{"formula": "Na2La2TiW2O12", "sg": "R-3, No. 148", "case": "non-spin-polarized", "xc": "DFT-r2SCAN", "shear modulus [GPa]": 54.3, "Young's modulus [GPa]": 138}
{"formula": "Ti5Si3N(11-22) surface", "sg": "P6_3/mcm, No. 193", "xc": "DFT-r2SCAN", "work function [eV]": 3.80}
{"formula": "Mg8Mn3O11", "sg": "R-3m", "xc": "r2SCAN+U", "shear modulus [GPa]": 110, "Young's modulus [GPa]": 270}
{"formula": "GdAl2", "sg": "Fd-3m, No. 227", "xc": "time-dependent r2SCAN", "main peak of electron energy loss by TDDFT [eV]": 14.8}
{"formula": "Sr3Ga3N5", "sg": "P-1", "xc": "DFT-r2SCAN", "lattice thermal conductivity in r2SCAN at 300 K in the best direction [W/(m K)]": 4.33}
{"formula": "TiV6Ge(210) surface", "sg": "Pm-3, No. 200", "xc": "DFT-r2SCAN", "work function [eV]": 3.84}
{"formula": "Ag2SiTe2Se", "sg": "Cmc21", "xc": "DFT-r2SCAN", "electronic permittivity by r2SCAN": 9.71}
{"formula": "GdAgTe2", "sg": "P-42_1m, No. 113", "case": "temperature: 300", "xc": "Boltzmann equation in the hybrid HSE06", "remark": "without scattering by spins", "mean lattice thermal conductivity at 300 K by the Boltzmann equation in HSE06 [W/(m K)]": 1.02, "lattice thermal conductivity in its worst direction at 300 K by the Boltzmann equation in HSE06 [W/(m K)]": 1.01, "ratio of the best direction's lattice thermal conductivity to the worst's at 300 K by the Boltzmann equation in HSE06": 1.01}
{"formula": "MnCoGa", "sg": "P-3m1, No. 164", "xc": "DFT-r2SCAN", "shear modulus [GPa]": 65, "Young's modulus [GPa]": 167}
{"formula": "LiCaAs", "sg": "Pnma, No. 62", "xc": "strained cells' stresses (r2SCAN)", "longitudinal modulus, as AMSET was given it [GPa]": 94}
{"formula": "Zn2Sn2AsP3", "sg": "C2, No. 5", "xc": "DFT-r2SCAN", "volume [Å³/atom]": 23.2}
{"formula": "osbornite (titanium(III) nitride)", "xc": "r2SCAN+DMFT at 600 K with no U on the anions", "weight of the conductivity under 0.5 eV by DMFT, as a share of the bands' [%]": 89, "daylight transmittance of a 10 nm film by DMFT [%]": 70.9, "solar absorptance of a metal's flat surface by DMFT [%]": 25, "absorption coefficient at 633 nm by DMFT [per μm]": 57.3, "reflectance at 633 nm by DMFT [%]": 82, "paramagnet's gap in DMFT's optics [eV]": 0.0, "experiment": "band gap 0 eV (rock-salt (B1), a metal, no gap)"}